Simulation summary

PBEsol predicts that K₂AuCoO₄ in Pm has a maximum site-projected spin moment of 1.464 μB.
PBEsol gives the LuVO₃(100) surface in Pnma (film 5.5 angstroms in thickness) (remark: doubtful: the result may have an error that comes from the set-up or the analysis) a maximum site-projected spin moment of 1.409 μB.
PBEsol+SOC gives Na₃PuO₄ in Fmmm (remark: doubtful: the moment doesn't fit the electron count, so bands are partly filled on this k-mesh) a maximum site-projected spin moment of 2.822 μB and a maximum absolute site-resolved orbital moment m_orb of 1.679 μB.
PBEsol gives the (001) surface of Sr2CuP2O8 in C2/m (12.6 Å film) (remark: not the ground state) a maximum site-projected spin moment of 0.617 μB.
r2SCAN gives In₂MnTeO₈ in Cmmm a maximum site-projected spin moment of 2.642 μB.
LDA gives a substitutional Cl impurity at the O site (site 6 of 8) in Hf₂WTiO₈ in Pm (substituted fraction x = 1/16) a maximum site-projected spin moment of 0.585 μB.
rSCAN predicts that TiVO4 in Pmc21 has a maximum site-projected spin moment of 1.022 μB.
rev-vdW-DF2 gives Mo₃VSeTe₇ in P3m1 (remark: doubtful: the moment doesn't fit the electron count, so bands are partly filled on this k-mesh) a maximum site-projected spin moment of 0.883 μB.
r2SCAN gives a substitutional S impurity at the F site in CsSrF₃ in Pm-3m (substituted fraction x = 1/21) (remark: doubtful: two programs disagree under PBEsol) a maximum site-projected spin moment of 0.786 μB.
TASK gives K₆CuSi₂O₈ in P-1 a maximum site-projected spin moment of 0.573 μB.
GAM gives popovite (Cu₅As₂O₁₀) (remark: doubtful: the moment doesn't fit the electron count, so bands are partly filled on this k-mesh) a maximum site-projected spin moment of 0.560 μB.
MVS gives a substitutional Bi impurity at the Te site in ordered ZnSe₀.₇₅Te₀.₂₅ in Pmm2 (substituted fraction x = 1/4) a maximum site-projected spin moment of 0.327 μB.